DFT results

| Formula | Space group | System | Functional | Remark | Surface energy [J/m2] |
|---|---|---|---|---|---|
| cubic NiTaSi | F-43m | (110) surface, film thickness 4.0 Å | WC | doubtful: it includes the strain energy of another functional's geometry | 2.47 |